First-principles data

r2SCAN meta-GGA predicts that trigonal TcBe8Al3 (P3m1, #156) has an enthalpy of formation of -0.20 eV per atom.
r2SCAN meta-GGA gives orthorhombic Y3RuIn (Fmmm, #69) a real part of the dielectric constant at a wavelength of 633 nm of -0.94 and an imaginary part of the relative permittivity at 633 nm of 19.
r²SCAN+rVV10 predicts that tetragonal Fr2NpS4 (I4/mmm, #139) has a calculated bandgap energy of 0.49 eV.
r2SCAN meta-GGA gives orthorhombic CuAu5Ga2 (Pbam, #55) a ρλ product along the least favorable axis of 20.9 ×10⁻¹⁶ Ω m².
r2SCAN meta-GGA gives tetragonal TiNi6Ge (P4/mmm, #123) a number of electrons in occupied 3d states per Ti atom of 2.9, a band center ε_3d − EF of occupied Ti states of -2.82 eV, a number of electrons in occupied 3d states per Ni atom of 8.9, a band center ε_3d − EF of occupied Ni states of -2.09 eV, a number of electrons in occupied 4s states per Ge atom of 1.5 and a band center ε_4s − EF of occupied Ge states of -9.96 eV.
r2SCAN meta-GGA gives tetragonal GdFe2Ge2 (I4/mmm, #139) a principal EFG component Vzz at the Gd site of -1.89 ×10²¹ V/m², a (Vxx − Vyy)/Vzz at the Gd site of 0.00, a Gd NQCC (absolute value) of 58.1 MHz, a highest nuclear quadrupole resonance frequency of gadolinium of 29.0 MHz, a principal EFG component Vzz at the Fe site of -0.73 ×10²¹ V/m² and a (Vxx − Vyy)/Vzz at the Fe site of 0.00.
r2SCAN meta-GGA predicts that monoclinic CaLaAl3O7 (P2_1, #4) has a La NQCC (absolute value) of 86.3 MHz and a highest nuclear quadrupole resonance frequency of lanthanum of 18.3 MHz.
r2SCAN meta-GGA predicts that tetragonal BaPdAuSn2 (P4/nmm, #129) has a principal EFG component Vzz at the Ba site of 1.61 ×10²¹ V/m², a (Vxx − Vyy)/Vzz at the Ba site of 0.00, a Ba NQCC (absolute value) of 9.16 MHz, a highest nuclear quadrupole resonance frequency of barium of 4.58 MHz, a principal EFG component Vzz at the Pd site of 5.51 ×10²¹ V/m² and a (Vxx − Vyy)/Vzz at the Pd site of 0.00.